First-principles data

With AM05, we obtain for B7N6P (space group R3m, no. 160) a DOS near EF (about ±0.4 eV) of 0.059 states/eV per atom.
With PBEsol, we obtain for GaAl6P4As3 (space group R3m, no. 160) (remark: without LO-TO splitting) a highest Γ-point phonon frequency of 460 cm-1.
Calculations on ScGaAl2N4 (space group Pm, no. 6) (under 16 GPa) with mBEEF yield a volume of 10.7 Å3/atom.
With r2SCANh, we obtain for Sn3GeS2Se6 (space group P3m1, no. 156) (+0.8% biaxial strain parallel to (0001)) a theoretical minimum direct band gap of 1.175 eV.
Calculations on Ba3Zn3AsP2H3 (space group R3, no. 146) with MACE-MPA-0 (machine-learned potential) (remark: without LO-TO splitting) yield a highest Γ-point phonon frequency of 1111 cm-1.
With rev-vdW-DF2, we obtain for Hf2ZrN (space group Cmmm, no. 65) a DOS near EF (about ±0.2 eV) of 0.456 states/eV per atom and a mean magnitude of the group velocity on the Fermi surface of 3.869 10⁵ m/s.
Calculations on Zr2AuCu (space group Pmm2, no. 25) with PET-OMat-S (machine-learned potential) (remark: without LO-TO splitting) yield a highest Γ-point phonon frequency of 192 cm-1.
Calculations on V2Pd5Rh (space group I4/mmm, no. 139) with r2SCAN (remark: doubtful) yield a heat of formation of -0.26 eV per atom.
Calculations on Hg2SSe (space group Pmn21) (on the lattice of Cd2SSe) with PBEsol+U yield a theoretical bandgap energy of 0.00 eV.
Calculations on CdHgZn2Te4 (space group P-42m, no. 111) with PET-OMat-S+D3(BJ) (machine-learned potential) yield a G_VRH of 16.57 GPa, a Young's modulus (Voigt–Reuss–Hill average) of 44.12 GPa, a C11 of 55.98 GPa, a C12 of 36.77 GPa, a C13 of 37.35 GPa and a C33 of 57.21 GPa.
With rVV10, we obtain for Ta2Sn2S7Se (space group P3m1) (-1.5% uniaxial strain along [11-20]) a volume of 22.0 Å3/atom.
With r2SCAN+SOC, we obtain for LuY4 (space group I4/m, no. 87) a DOS near EF (about ±0.2 eV) of 1.643 states/eV per atom.